According to HSE12+SOC, BaSrLu2Se6 [Cm] has a calculated smallest direct gap of 3.215 eV.